Computed values

## C2H2 adsorbate on the aluminum-terminated (001) face of θ-CuAl2
rev-vdW-DF2 results
nearest-neighbour C_ads–Al_surf distance: 2.00 angstrom
C–H bond distance in the adsorbate: 1.10 angstrom
C–C bond length in the adsorbate: 1.40 angstrom

## CHOH adsorbed on the Al/Sc-terminated Al3Sc(111) surface
rev-vdW-DF2 results
nearest-neighbour C_ads–Al_surf distance: 2.10 angstrom
nearest-neighbour C_ads–Sc_surf distance: 2.29 angstrom
nearest-neighbour O_ads–Sc_surf distance: 2.20 angstrom
C–H bond distance in the adsorbate: 1.10 angstrom
C–O bond distance in the adsorbate: 1.48 angstrom
O–H bond distance in the adsorbate: 0.98 angstrom

## adsorbed C2H4 on the Al-terminated (100) surface of RuAl at a preadsorbed Al coverage of 9.3 atoms nm⁻², surface cell area 1.07 nm²
rev-vdW-DF2 results
nearest-neighbour C_ads–Al_surf distance: 2.00 angstrom
d_max(C-H) within the adsorbate: 1.11 angstrom
C–C bond length in the adsorbate: 1.53 angstrom

## CH3CH2CH2 adsorbed on the Al/Ni-terminated NiAl(110) surface
rev-vdW-DF2 results
nearest-neighbour C_ads–Al_surf distance: 2.09 angstrom
nearest-neighbour C_ads–Ni_surf distance: 2.36 angstrom
largest C-C bond length inside the adsorbate: 1.54 angstrom